r²SCAN run on molybdenum(VI) dichloride dioxide, nitrogen-on-oxygen substitution (site 2 of 2) in a sheet, 25% N doping finished: calculated largest E_g near the Fermi energy = 1.996 eV, calculated occupied-unoccupied gap = 0.000 eV
mBJ run on La2TeH4 (R-3m, No. 166) finished: calculated largest E_g near the Fermi energy = 2.163 eV, calculated occupied-unoccupied gap = 2.163 eV
HISS run on Cd7ZnSeTe7 (Cm) finished: calculated largest E_g near the Fermi energy = 1.593 eV, calculated occupied-unoccupied gap = 1.593 eV
HSE run on ferric arsenate (C2, No. 5), neutral iron-site vacancy, cell size N_atoms = 24 (remark: doubtful) finished: calculated largest E_g near the Fermi energy = 2.487 eV
r²SCAN+rVV10 run on BaCuPS4 (I-4, No. 82), nickel-on-copper substitution, site fraction 1/4 finished: calculated largest E_g near the Fermi energy = 1.133 eV, calculated occupied-unoccupied gap = 1.133 eV
r²SCAN+rVV10 run on arsenic selenide (C2/m, No. 12), iridium-on-arsenic substitution (3-fold site), site fraction 1/12 finished: calculated largest E_g near the Fermi energy = 0.593 eV, calculated occupied-unoccupied gap = 0.593 eV; vs measured: undoped As2Se3 (amorphous): optical gap 1.76 eV (298 K, Tauc gap)
HSE run on sodium indium bismuth iodide (Na2InBiI6) (R3, No. 146) finished: calculated largest E_g near the Fermi energy = 2.208 eV, calculated occupied-unoccupied gap = 2.208 eV
HSE run on PdCuGaO4 (Imma), neutral Cu-on-Pd antisite, 28-atom cell finished: calculated largest E_g near the Fermi energy = 0.595 eV, calculated occupied-unoccupied gap = 0.595 eV, net spin magnetic moment per cell = 3 μB, maximum spin magnetic moment on a single atom = 0.767 μB